DFT results

compound & case & method & remark & result \\
\hline
clean Rh(111) surface & band of the C-C stretch of CH3 bonded to C (2 modes per cell) at the reacting site after the step ZnEt2 → ZnEt* + Et*, 1.0 nm² cell & r²SCAN+rVV10 & not checked against measurements; the product may have lower forms & surface-normal component of the infrared intensity per cell 5.1 km/mol \\
hydroxyl-covered monoclinic HfO2(001) with a bridging OH density of 7.6 × 10¹⁴ cm⁻² & surface Hf atom (bonded to 6 O, and to C of the adsorbate; 1.2 Å below the adsorbate-free surface's top heavy atom) beside intact adsorbed HfCp(NMe2)3, coverage 0.95 per nm² & r²SCAN ΔSCF on r²SCAN+rVV10 geometries & its lab check passed, but had no case like this; partly dissociated, with a bond stretched by over 18%; its calibration, in a metal, may not carry over; at best metastable, as a reacted form is lower; less sure for a transition metal in a compound & BE(Hf 4f7/2) relative to E_vac of the surface prior to adsorption (single-line experimental calibration) 21.08 eV \\
sinoite (disilicon dinitride oxide) & complex of Si-site B and N on the O site, charge 0, spin 1, about C1 symmetry, nucleus: N with 3 Si at 1.71 to 1.73 Å, 2.79 Å from the atom with the most spin & HSE06 hybrid DFT & - & nitrogen-14 hyperfine interaction tensor eigenvalue closest to zero 1.40 MHz; ¹⁴N HFC principal value Aii (second largest in magnitude) 1.59 MHz; ¹⁴N HFC tensor principal value of greatest magnitude 4.98 MHz; core contribution to A_iso(¹⁴N) -1.04 MHz \\
InGaZnO4:V (R3m, 11.1% substitution on the Ga site, [V] = 1.4×10²¹ cm⁻³) & crystal with Ga and Zn in separate layers, periodic array of neutral dopants, at the undoped r2SCAN lattice, site symmetry m, no spin-orbit coupling & LAK on r²SCAN geometries & not checked against measurements; another form is close in energy, and other methods may prefer it & ratio of doped to pristine conduction band velocity where EF would lie with one electron per dopant, corrected for the array's zone folding 0.89; Bloch spectral weight of the unfolded CB where EF would lie if each dopant donated one electron 83 %; V-derived fraction of the conduction band (CB) at the nominal Fermi level for one electron per impurity 11 %; CB weight on replaced host atom (undoped, at EF for n = N_dopant) 1.9 % \\
B2H6 adsorbed on fluorinated rutile TiO2(110), with 5.2 terminal F and 5.2 bridging F per nm² & coverage 0.87 per nm², reacted: split into B2H5F (with F from the surface, unbound) and HF (with F from the surface, unbound), 1 B-H bond opened & RPBE-D3//r²SCAN+rVV10 & not checked against measurements; electrons probably enter the slab's conduction band, so it's sensitive to the cell and method; depends on the slab's thickness; the surface is metastable, as it has a lower form; other products may be lower & ΔE_ads, reactive, from the gas phase (exothermic < 0) -1.17 eV \\
gaseous SiCl2(PMe3) & name: dichloro(trimethylphosphine)silicon & ωB97M-V//ωB97X-D3(BJ) & not checked against measurements & adiabatic electron affinity (anion is a weakly bound complex of fragments) 0.37 eV; VDE (fragmented anion, loosely held together) 1.56 eV \\
MgF2 (110) surface & reaction Mg* + 2 F* + CH3SH(g) → Mg vacancy + MgF(SCH3)(g) + HF(g) at a top Mg atom (originally bonded to 5 F), 1.58 nm² cell & HSE06-D3(BJ)//r²SCAN+rVV10 & r2SCAN+rVV10 missed its lab check on which materials etch & net reaction energy per atom removed 6.54 eV \\
ZrO2 (polar orthorhombic Pca2₁) doped with Zn on 3.12% of the cation sublattice and charge-balanced by vacancies on 1.56% of O sites & (001) film at -2% biaxial strain, one quasi-random Zr31ZnO63 cell, uniform polarization reversal with oxygen crossing the cation planes, through Pbcm & r²SCAN+rVV10 & - & average anion displacement during polarization switching, measured against the cations 0.685 Å; path-averaged dynamical charge of the anion -1.94 e \\